crystal; system; theory; remark; result
Ti at the coincidence interface of Ir(111) with Ta-terminated WC-type TaN(0001); one solute atom per 1.02 nm², matched at 16:13 surface cells, rotated by 13.9°, TaN strained by 2.7% and 2.7%; r2SCAN; "this method missed its lab check; an idealized interface, with no sites tried inside the TaN; the host has moments that may be an artifact; the conductor would break within itself first"; "Rice-Wang change in the work of separation per solute atom (negative if embrittling) (solute on the TaN fracture surface) 2.30 eV; change in the work of separation per area (solute on the TaN fracture surface) 0.36 J/m²"
Ta segregated at the Σ7 (321)[-111] symmetric tilt grain boundary in fcc Rh; 0.81 nm² per solute atom; PBEsol; only its sign in r2SCAN was checked against measurements; Rice-Wang change in the work of separation per solute atom (negative if embrittling) (solute at its most stable site on either fracture surface) -0.21 eV
H at the Σ11 (332)[1-10] symmetric tilt grain boundary of fcc Cu; 1.20 nm² per solute atom; RPBE; only its sign in r2SCAN was checked against measurements; Rice-Wang change in the work of separation per solute atom (negative if embrittling) (solute at its most stable site on either fracture surface) -0.56 eV
Pt segregant at the coincidence interface between Mo(110) and β-Si3N4(0001); one solute per 1.05 nm² of interface, lattice-matched at 15:2 surface cells with a 19.5° twist, mismatch strain of 3.6% and 1.5% taken up by Si3N4; RPBE; "the same calculation in r2SCAN missed its lab check; an idealized interface, with no sites tried inside the Si3N4; the fracture surfaces are metastable"; Rice-Wang change in the work of separation per solute atom (negative if embrittling) (solute on the Mo fracture surface) 0.49 eV
Mg substituting for Co at the coincidence interface of Si-terminated CoSi2(111) with Ta-terminated WC-type TaN(0001); one solute per 0.86 nm² of interface, lattice-matched at 7:12 surface cells with a 10.9° twist, mismatch strain of -2.2% and -2.2% taken up by TaN; PBEsol; "the same calculation in r2SCAN missed its lab check; an idealized interface, with no sites tried inside the TaN; the conductor would break within itself first"; Rice-Wang change in the work of separation per solute atom (negative if embrittling) (solute on the CoSi2 fracture surface) -1.21 eV
W replacing Al at the coincidence heterointerface of Al3Sc(111) and the N-terminated (0001) face of WC-prototype TaN; one solute per 0.87 nm² of interface, lattice-matched at 1:4 surface cells with a 0° twist, mismatch strain of -1.6% and -1.6% taken up by TaN; r2SCAN; "this method missed its lab check; an idealized interface, with no sites tried inside the TaN; a lower, rearranged form isn't counted; the conductor would break within itself first; the fracture surfaces are metastable"; "Rice-Wang change in the work of separation per solute atom (negative if embrittling) (solute on the Al3Sc fracture surface) 0.33 eV; change in the work of separation per area (solute on the Al3Sc fracture surface) 0.06 J/m²"
Cr solute at the (11-23)[1-100] symmetrical tilt grain boundary in hcp Ru; 0.83 nm² per solute atom; r2SCAN; "only its sign was checked against measurements; the host has moments that may be an artifact"; "Rice-Wang change in the work of separation per solute atom (negative if embrittling) (solute at its most stable site on either fracture surface) -0.32 eV; change in the work of separation per area (solute at its most stable site on either fracture surface) -0.06 J/m²"
Mg substituting for Mo at the coincidence interface of tetragonal MoSi2(110) with Ti-terminated TiN(111); one solute per 0.71 nm² of interface, lattice-matched at 4:9 surface cells with a 0.1° twist, mismatch strain of 0.9% and 0.6% taken up by TiN; r2SCAN; "this method missed its lab check; an idealized interface, with no sites tried inside the TiN; the conductor would break within itself first"; "Rice-Wang change in the work of separation per solute atom (negative if embrittling) (solute on the MoSi2 fracture surface) -1.69 eV; change in the work of separation per area (solute on the MoSi2 fracture surface) -0.38 J/m²"
Na segregant at the N-terminated Cu(111)/TiN(111) coincidence interface; one solute per 0.66 nm² of interface, lattice-matched at 4:3 surface cells with a 30° twist, mismatch strain of -2.4% and -2.4% taken up by TiN; r2SCAN; "this method missed its lab check; an idealized interface, with no sites tried inside the TiN; the two sides sheared, so it depends on the coverage"; "Rice-Wang change in the work of separation per solute atom (negative if embrittling) (solute on the Cu fracture surface) -1.34 eV; change in the work of separation per area (solute on the Cu fracture surface) -0.32 J/m²"
W-for-Sc substitution at the coincidence-type interphase boundary between (111)-oriented Al3Sc and (0001)-oriented Ru; 1 solute per 0.87 nm², 3:13 surface unit cell match, twist angle 16.1°, Ru strain 2.7% and 2.7%; RPBE; "the same calculation in r2SCAN missed its lab check; an idealized interface, with no sites tried inside the Ru; the conductor would break within itself first"; Rice-Wang change in the work of separation per solute atom (negative if embrittling) (solute on the Ru fracture surface) 2.84 eV
Mn_Mo at the coincidence interface of tetragonal MoSi2(110) with α-quartz SiO2(0001) terminated by O; one solute per 1.59 nm² of interface, lattice-matched at 9:7 surface cells with a 19° twist, mismatch strain of 4.4% and 4% taken up by SiO2; PBEsol; "the same calculation in r2SCAN missed its lab check; an idealized interface, with no sites tried inside the SiO2; the partner has distorted; the conductor would break within itself first; the fracture surfaces are metastable; the bare oxygen-rich face may have a lower form"; Rice-Wang change in the work of separation per solute atom (negative if embrittling) (solute on the MoSi2 fracture surface) -0.32 eV
O at the Σ13 (510)[001] symmetric tilt grain boundary in bcc W; 0.77 nm² per solute atom; r2SCAN; "only its sign was checked against measurements; the fracture surfaces are metastable"; "Rice-Wang change in the work of separation per solute atom (negative if embrittling) (solute left where the cleavage finds it) -1.66 eV; change in the work of separation per area (solute left where the cleavage finds it) -0.35 J/m²"
Ar at the coincidence interface of Cu(111) with β-Si3N4(0001); one solute atom per 0.50 nm², matched at 9:1 surface cells, rotated by 0°, Si3N4 strained by -0.3% and -0.3%; RPBE; "the same calculation in r2SCAN missed its lab check; an idealized interface, with no sites tried inside the Si3N4; the conductor would break within itself first; the fracture surfaces are metastable"; Rice-Wang change in the work of separation per solute atom (negative if embrittling) (solute on the Cu fracture surface) -3.64 eV
chromium at the Σ5 (210)[001] symmetric tilt grain boundary in bcc molybdenum; 0.89 nm² per solute atom; PBEsol; "only its sign in r2SCAN was checked against measurements; the fracture surfaces are metastable"; Rice-Wang change in the work of separation per solute atom (negative if embrittling) (solute left where the cleavage finds it) 0.39 eV
Zn→Al substitution (Zn in place of Al) at the Σ3 (111)[1-10] symmetric tilt GB in CsCl-structure NiAl; 0.57 nm² per solute atom; r2SCAN; "not checked against measurements; the fracture surfaces are metastable"; "Rice-Wang change in the work of separation per solute atom (negative if embrittling) (solute at its most stable site on either fracture surface) -0.35 eV; change in the work of separation per area (solute at its most stable site on either fracture surface) -0.10 J/m²; free-surface segregation energy from a substitutional site in bulk NiAl (negative if bound) (solute at its most stable site on either fracture surface) -0.34 eV"
gold at the coincidence-lattice interface of molybdenum (110) with the nitrogen-terminated (111) face of TiN; one solute per 0.98 nm² of interface, lattice-matched at 14:13 surface cells with a 0.8° twist, mismatch strain of 0.2% and -2.7% taken up by TiN; RPBE; "the same calculation in r2SCAN missed its lab check; an idealized interface, with no sites tried inside the TiN; the fracture surfaces are metastable"; Rice-Wang change in the work of separation per solute atom (negative if embrittling) (solute on the TiN fracture surface) 0.61 eV